We ran r2SCAN on the (110) tetragonal ordered In0.5Ga0.5Bi surface (I-42d, tetragonal) (remark: on (110), next to Bi and Ga) and found that its barrier to splitting gaseous H2 in r2SCAN is 1.162 eV, its energy of H2's fragments side by side in r2SCAN is 0.44 eV and its transition-state energy for splitting H2 in r2SCAN is 1.16 eV.

When the (11-21) hexagonal GeMnNb surface (P-62m, hexagonal) is calculated with r2SCAN (remark: on the MnGe side of (11−21), with the saddle 0.62 eV below the gas), the barrier to splitting gaseous H2 in r2SCAN is 0 eV.

We ran r2SCAN on the (11-1) surface of Mg7Pd2Ga2 (C2/m) (remark: on (11−1), next to Pd) and found that its barrier to splitting gaseous H2 in r2SCAN is 0.366 eV and its transition-state energy for splitting H2 in r2SCAN is 0.37 eV.

When the (102) chalcopyrite magnesium silicon arsenide surface is calculated with r2SCAN (remark: on (102), nearest to As and Si), the barrier to splitting gaseous H2 in r2SCAN is 0.453 eV, the barrier to splitting adsorbed H2 in r2SCAN is 0.56 eV and the transition-state energy for splitting H2 in r2SCAN is 0.45 eV.

When the (110) tetragonal Mg8Zr surface (I4/mmm, tetragonal) is calculated with r2SCAN (remark: on (110), nearest to Mg), the barrier to splitting gaseous H2 in r2SCAN is 0.701 eV and the transition-state energy for splitting H2 in r2SCAN is 0.70 eV.

We ran r2SCAN on the (0001) trigonal CaMg2Sb2 surface (P-3m1, trigonal) (remark: on (0001), next to Mg and Sb) and found that its barrier to splitting gaseous H2 in r2SCAN is 1.827 eV, its transition-state energy for splitting H2 in r2SCAN is 1.83 eV and its energy of H2's fragments side by side in r2SCAN is 1.19 eV.

When the (001) surface of Zr4Cu3 (I4/mmm) is calculated with r2SCAN (remark: on (001), nearest to Cu), the barrier to splitting gaseous H2 in r2SCAN is 0.25 eV and the transition-state energy for splitting H2 in r2SCAN is 0.25 eV.

When the (201) orthorhombic Ag5AlMg2 surface (Pbam, orthorhombic) is calculated with r2SCAN (remark: on (201), next to Ag), the barrier to splitting gaseous H2 in r2SCAN is 1.028 eV and the transition-state energy for splitting H2 in r2SCAN is 1.03 eV.

We ran the study of a molecule's splitting in DFT (r2SCAN, on a path from the gas that only a learned potential relaxed) on the (101) orthorhombic Ge5Ir3Y2 surface (Ibam, orthorhombic) (remark: on (101)) and found that its barrier to splitting gaseous H2 in r2SCAN is 0 eV.

When the (102) chalcopyrite magnesium silicon phosphide surface (I-42d, tetragonal) is calculated with r2SCAN (remark: on (102), nearest to P and Si), the barrier to splitting gaseous H2 in r2SCAN is 0.361 eV, the barrier to splitting adsorbed H2 in r2SCAN is 0.49 eV and the transition-state energy for splitting H2 in r2SCAN is 0.36 eV.

When the (100) cubic ordered Ga0.25Al0.75P surface (P-43m, cubic) is calculated with r2SCAN (remark: on (100), nearest to Al and P), the barrier to splitting gaseous H2 in r2SCAN is 0.319 eV and the transition-state energy for splitting H2 in r2SCAN is 0.32 eV.

When the (310) tetragonal GaN4Ti8 surface (I4/m, tetragonal) is calculated with r2SCAN (remark: on (310), with the saddle 0.54 eV below the gas), the barrier to splitting gaseous H2 in r2SCAN is 0 eV.

When the (10-10) hexagonal CdHg5Sm3 surface (P6_3/mcm, hexagonal) is calculated with r2SCAN (remark: on the SmHgCd side of (10−10), nearest to Hg and Sm), the barrier to splitting gaseous H2 in r2SCAN is 0.019 eV.

We ran the study of a molecule's splitting in DFT (r2SCAN, on a path from the gas that only a learned potential relaxed) on the (100) surface of BiSc6Se3 (P21/m) (remark: on (100)) and found that its barrier to splitting gaseous H2 in r2SCAN is 0 eV.

We ran the study of a molecule's splitting in DFT (r2SCAN, on a path from the gas that only a learned potential relaxed) on the (010) orthorhombic Co2InTb2 surface (Cmmm, orthorhombic) (remark: on the Tb side of (010)) and found that its barrier to splitting gaseous H2 in r2SCAN is 0 eV.

We ran r2SCAN on the (010) orthorhombic LaMn2NP surface (Cmcm, orthorhombic) (remark: on the Mn side of (010), next to Mn) and found that its barrier to splitting gaseous H2 in r2SCAN is 0.205 eV, its transition-state energy for splitting H2 in r2SCAN is 0.21 eV and its energy of H2's fragments side by side in r2SCAN is 0.03 eV.